First-principles data

[r2SCAN meta-GGA] tetragonal GaLiGeSe4 in I-4: density = 4.34 g/cc, energy relative to competing phases = 5 meV per atom, cohesive energy per atom = 3.36 eV per atom
[r2SCAN+D4] triclinic TiHfCl4 in P1: density = 4.55 g/cc, energy relative to competing phases = 52 meV per atom
[rev-vdW-DF2] rhombohedral Ra3KF6 in R-3m: density = 5.40 g/cc, energy relative to competing phases = 40 meV per atom, electronic density of states at the Fermi level N(EF) = 0.09 per eV per atom
[r2SCAN+rVV10] monoclinic NbTaTe4 in P2/m: density = 7.96 g/cc, energy relative to competing phases = 37 meV per atom, cohesive energy per atom = 4.64 eV per atom, electronic density of states at the Fermi level N(EF) = 0.64 per eV per atom